{"formula": "Ge on Ga's site with added H near the interface of Al2O3 on cation-terminated In0.5Ga0.5As(001)", "case": "3.6 Å into the In0.5Ga0.5As from interface 1, the upper cation-terminated (001) face of In0.5Ga0.5As against Al2O3", "xc": "HSE06", "remark": "one site in one model; the passivant doesn't stay bonded at the defect; includes a wider rearrangement of the stack; not checked against measurements", "defect passivation energy with a reservoir of H₂ molecules and a mid-gap Fermi level in In₀.₅Ga₀.₅As (negative for an exothermic reaction) [eV]": 0.64}
{"formula": "interstitial O₂ molecule in a-InGaO with In:Ga = 1:5", "case": "average over sites adjacent to voids", "xc": "r²SCAN", "remark": "a learned potential made the glass; not checked against measurements; only 4 of 8 sites gave a value; it may sooner change its charge at most sites; a lower hop is often missed; one hop doesn't show how mobile it is; the sites that gave a value needn't be typical", "lowest single-hop diffusion barrier for O₂ (q = 0) [eV]": 1.96}
{"formula": "Mo₃Si (trimolybdenum silicide)", "sg": "Pm3̄n", "case": "vacancy-mediated silver diffusion, on the Mo sublattice, in a pair with one Mo vacancy", "xc": "RPBE on r2SCAN geometries", "remark": "the same calculation in r2SCAN missed its lab check; an upper bound", "diffusion activation energy at constant vacancy concentration [eV]": 1.70}
{"formula": "3C-carborundum", "case": "Cl_C center, net magnetization 1 μB (q = +2), 0 μB (q = +1)", "xc": "HISS", "remark": "this method missed its lab check", "double donor level (+/2+) above E_v [eV]": 2.26, "double donor level (+/2+) below E_c [eV]": 0.49}
{"formula": "rutile titanium(IV) oxide", "case": "Tc_Ti center, charge -2, spin 3/2, about Cs symmetry, nucleus: O with 2 Ti at 1.93 to 1.95 Å and 1 Tc at 2.00 Å, 2.0 Å from the atom with the most spin", "xc": "r2SCAN on HSE06 geometries", "remark": "this charge is never the stable one", "e²qQ/h for ¹⁷O [MHz]": -2.22, "Voronoi atomic spin population ρ [electrons]": 0.073}
{"formula": "α-quartz silicon(IV) oxide", "case": "nearest-neighbor Ga_Si–Ge_Si pair, charge 0, spin 1/2, about C1 symmetry, nucleus: O with 1 Ge at 1.81 Å and 1 Ga at 2.01 Å, with the most spin", "xc": "HSE06", "remark": "HSE06, which gave the structure, may spread the hole too far", "l = 1 component of the spin population in the atom's PAW sphere [electrons]": 0.707}
{"formula": "α-Al₂O₃(0001) chlorinated to 5.1 terminal Cl and 5.1 bridging OH per nm²", "case": "C atom (in C4H10AlO; bonded to H, O and 2 C) of the adsorbed product of the step O-H* + AlMe2(OiPr) → O-AlMe(OiPr)* + CH4, θ = 0.73 nm⁻²", "xc": "PBEsol ΔSCF on r2SCAN+rVV10 geometries", "remark": "not checked against measurements; the product may have lower forms", "carbon 1s core-electron binding energy shift (ΔCEBE) relative to C bonded to H, O and 2 C in gaseous (CH3)2AlOCH(CH3)2 [eV]": 0.92}
{"formula": "bare, distorted (100) surface of cubic TaN", "case": "O atom (bonded to C, and to Ta of the surface) of intact adsorbed CF3COOH, θ = 0.65 nm⁻²", "xc": "PBEsol ΔSCF on r2SCAN+rVV10 geometries", "remark": "its lab check passed, but had no case like this; the thin slab distorts; the surface is metastable, as it has a lower form; the slab is probably too thin, so it may be 0.4 eV off", "E_B(O 1s) (E_F = 0, calibrated to one experimental line) [eV]": 531.25}
{"formula": "uncovered Ta(110) surface", "case": "reaction C5H5* + H* → CpH (ligand's removal by adsorbed hydrogen; following CpH → C5H5* + H*), surface supercell of 1.23 nm²", "xc": "r2SCAN+rVV10", "remark": "not checked against measurements", "reaction energy ΔE_r to the isolated products [eV]": 4.57, "reaction energy ΔE before by-product desorption, products adsorbed [eV]": 1.02, "E_des (product) [eV]": 3.55}
{"formula": "solid Cr(C16H22Si2) (C16H22Si2 has SMILES C[Si](C)(c1ccccc1)[Si](C)(C)c1ccccc1)", "case": "4 formula units per primitive unit cell of the Pnma molecular crystal", "xc": "PBE0-D4//rev-vdW-DF2", "remark": "the same calculation in rev-vdW-DF2 missed its lab check on differences between like compounds", "static-lattice sublimation energy [kJ mol⁻¹]": 110.2, "heat of sublimation at 298 K [kJ mol⁻¹]": 105.3, "change in D4 dispersion energy on sublimation (static, gas minus crystal) [kJ mol⁻¹]": 122.0}
{"formula": "the reaction SiH3F* → SiH3* + F* on Si-terminated HfSi(210) (axes b < c < a)", "xc": "rev-vdW-DF2", "d(F–Si) at the transition state for the bond being cleaved [Å]": 2.22, "modulus of the imaginary harmonic frequency of the transition structure on a rigid slab [1/cm]": 221, "transition-state net Bader charge of the adsorbate [e]": -1.00, "ΔE_ZPE‡ for the forward reaction [eV]": -0.07}
{"formula": "aluminum at the coincidence-lattice interface between the (111) face of Rh and the (001) face of TiN", "case": "1.00 nm² of interface per solute atom, surface cell ratio 16:11, relative rotation 4.3°, residual TiN strain 2.4% / -0.8%", "xc": "RPBE", "remark": "the same calculation in r2SCAN missed its lab check; an idealized interface, with no sites tried inside the TiN", "Rice-Wang change in work of separation per solute atom, solute on the Rh fracture surface (negative if embrittling) [eV]": -0.06}
{"formula": "amorphous multicomponent oxide with In, Ga and Zn cations in a mole ratio of 2:3:1", "case": "Ga atom (bonded to 4 O; to 5 O without the defect; 2.30 Å from the defect) at an O vacancy (charge 0; the missing O was bonded to 1 In, 2 Ga and 1 Zn; nearest metals In at 1.6 Å, Ga at 1.7 Å, Ga at 2.3 Å, Zn at 2.8 Å and Ga at 3.4 Å)", "xc": "LAK on r2SCAN geometries", "remark": "such values missed their lab check; a learned potential made the glass", "⁷¹Ga quadrupole coupling C_Q (eQV_zz/h) [MHz]": -17.0}
{"formula": "amorphous multicomponent oxide with In, Ga and Zn cations in a mole ratio of 2:1:2", "case": "O atom (bonded to 1 In, 1 Ga and 2 Zn; 3.54 Å from the defect) at interstitial H (charge -1; as a hydroxyl; nearest metals In at 2.7 Å, Zn at 2.7 Å, Zn at 2.7 Å, Ga at 2.9 Å and Zn at 3.0 Å)", "xc": "LAK on r2SCAN geometries", "remark": "such values missed their lab check; a learned potential made the glass; metals trap two of the electrons, and in HSE06 such forms are almost never as stable as charge +1; includes a lasting rearrangement of the glass", "nuclear quadrupole coupling constant C_Q of ¹⁷O [MHz]": -2.57}
{"formula": "gaseous SeMe(OtBu)", "case": "name: (tert-butoxo)(methyl)selenium", "xc": "ωB97M-V without VV10//ωB97X-D3(BJ)", "permanent dipole moment [D]": 1.58}
{"formula": "vacuum-separated ZrO₂ (101) slab containing 6 cation planes and constructed from the tetragonal structure (space group P42/nmc)", "case": "indexed on a 3.6 × 3.6 × 5.2 Å cell, with 2 H2O taken up on each face, doped with 1 Al for Zr and 1 interstitial H per 45 Å² cell, dopants in the outermost cation layer", "xc": "r2SCAN on r2SCAN+rVV10 geometries", "remark": "not checked against measurements", "solution energy (corundum and H₂O consumed, monoclinic ZrO₂ formed) [eV per Al]": -0.303}
{"formula": "zinc blende cadmium monosulfide", "case": "Pb_Cd center", "xc": "r²SCAN", "lead Bader net charge at a total defect charge of +2 [e]": 1.28, "lead Bader net charge at a total defect charge of +1 [e]": 1.12, "lead Bader net charge at a total defect charge of 0 [e]": 1.03}
{"formula": "Ti₃SiC₂ (titanium carbosilicide)", "sg": "P6₃/mmc", "case": "interstitial vanadium diffusion", "xc": "PBEsol on r2SCAN geometries", "m_V, lowest-energy state [μ_B]": 0}
{"formula": "free-standing ZrO₂ slab (parent phase: polar orthorhombic Pca21, orientation: (001), cation layers: 6)", "case": "polar axis: c, cell: 1×2 (53 Å²), adsorbates per cell: 2 OH⁻ on the positive face and 2 H⁺ on the negative, doping per cell: 1 Ce_Zr, dopant position: outermost cation layer of the positive face", "xc": "r2SCAN+rVV10", "remark": "not checked against measurements; sensitive to the arrangement of H; the k-mesh can miss a band edge", "ionization energy (IE) of the surface toward which the polarization points [eV]": 6.77, "ionization potential (IP) of the negative polar face [eV]": 5.85, "EA of the positively polarized surface [eV]": 4.83, "electron affinity (EA) on the face with negative polarisation charge [eV]": 3.91, "calculated band gap (counting any surface states) [eV]": 1.94}
{"formula": "A-type lanthanum sesquioxide", "case": "Ni_La center, charge +1, spin 2, about Cs symmetry, nucleus: La with 7 O at 2.32 to 2.68 Å, 5.97 Å from the atom with the most spin", "xc": "DD-PBE0 on HSE06 geometries", "remark": "a lower, rearranged state exists", "Voronoi atomic spin population ρ [electrons]": 0.013}
{"formula": "fluorinated m-HfO₂(1̄11) with 18.3 F/nm²", "case": "reaction Hf* + 4 F* + CO(g) → Hf vacancy + HfF4(CO)(g) at a top Hf atom (originally bonded to 6 F; already out on the surface, 6.3 Å from its lattice site), rebuilt surface geometry, in-plane cell area 1.31 nm²", "xc": "rev-vdW-DF2//r2SCAN+rVV10", "remark": "not checked against measurements; the surface has many rebuilt forms, and lower ones may exist; the surface is metastable, as it has a lower form", "total reaction energy per atom removed [eV]": 1.73}
{"formula": "bond-breaking step CH₃CH₂OH* → CH₃CH₂O* + hydrogen adatom on iridium (111) with a preadsorbed CO density of 7.8 nm⁻²", "case": "A = 1.03 nm²", "xc": "harmonic transition-state theory on r2SCAN+rVV10//rev-vdW-DF2", "remark": "the same calculation in rev-vdW-DF2 missed its lab check on clean surfaces' barriers; the layer rearranges into a higher form than its reference, and a lower one may exist; any barrier to entering the layer is left out", "log10 of the reactive sticking coefficient at 300 °C, neglecting site blocking by the layer": -3.5}
{"formula": "amorphous multicomponent oxide with In, Ga and Zn cations in a mole ratio of 2:1:1", "case": "nearest metal to an H on metal at an O vacancy holding one H (charge -1; with two electrons trapped on metals)", "xc": "LAK on r2SCAN geometries", "remark": "such values missed their lab check; a learned potential made the glass; most sites may ionize in a larger cell; some sites include a lasting rearrangement of the glass; most sites are probably less stable than at charge +1", "⁶⁷Zn QCC magnitude (C_Q), avg. of 13 sites where the metal is Zn [MHz]": 21.4, "smallest absolute ⁶⁷Zn quadrupole coupling constant C_Q among 13 sites occupied by Zn [MHz]": 6.5, "⁶⁷Zn NMR quadrupolar coupling magnitude abs(C_Q), highest of 13 Zn sites [MHz]": 34.0, "⁶⁷Zn C_Q magnitude std. dev. (1σ, 13 Zn sites) [MHz]": 8.3, "⁶⁷Zn NQCC magnitude abs(C_Q), averaged over the 9 sites where it is bonded to 3 O and 1 H [MHz]": 20.5, "⁶⁷Zn NQCC magnitude abs(C_Q), averaged over the 4 sites where it is bonded to 4 O and 1 H [MHz]": 23.4}
{"formula": "cleavage of CO₂* into CO* and O* on Al/Cu-terminated η2-CuAl(001) (setting with b shortest and a longest)", "xc": "rev-vdW-DF2", "remark": "this method missed its lab check", "reaction barrier measured from the adsorbed reactant [eV]": 0.82, "E_TS relative to the gas-phase reactant [eV]": -0.73}